Calculated properties

Mg3ZnTe4 (P-43m, No. 215) / DD-RSH-CAM / calculated smallest direct gap 3.201 eV
GaAl4N2P3 (I-4m2, No. 119) / HSE06 / calculated smallest direct gap 0.574 eV
ScAlN2 (P4/mmm, No. 123), at a pressure of 6 GPa / HSE06 / calculated smallest direct gap 1.756 eV
CdI2-type silicon disulfide (P-3m1, No. 164), uniaxially strained by +1.5% along [11-20] / rev-vdW-DF2 / calculated smallest direct gap 1.883 eV
wurtzite GaN (P63mc), -1.2% uniaxial strain along [1-100] / PBEsol+D3 / calculated smallest direct gap 1.935 eV; vs experiment: unstrained GaN (P63mc): band gap = 3.39 eV (300 K)
lanthanum oxytelluride (I4/mmm, No. 139) / PBEsol / calculated smallest direct gap 2.123 eV
C54 RuAl2, -1% (100) biaxial strain / rev-vdW-DF2 / calculated smallest direct gap 1.214 eV
BaAg2TiF8 (P2/m), +1.5% biaxial strain in the (100) plane / HSE06 / calculated smallest direct gap 3.936 eV